Computed values

Al(C2H5)3 adsorbed on the Al/Ni-terminated NiAl(110) surface by rev-vdW-DF2 → shortest Al-Ni distance (adsorbate Al, surface Ni) 2.59 angstrom, shortest aluminum-aluminum bond from adsorbate to surface 2.72 angstrom, shortest C-Al distance (adsorbate C, surface Al) 2.20 angstrom, longest Al–C bond in the adsorbed species 2.26 angstrom, length of the longest C-C bond within the adsorbed species 1.54 angstrom
AlHCl adsorbed on the Ni(111) surface by rev-vdW-DF2 (remark: some starts fell apart, so it may be short-lived) → shortest Al-Ni distance (adsorbate Al, surface Ni) 2.37 angstrom, shortest Cl-Ni distance (adsorbate Cl, surface Ni) 2.33 angstrom, Al–Cl bond length in the adsorbate 2.28 angstrom, Al–H bond length in the adsorbate 1.59 angstrom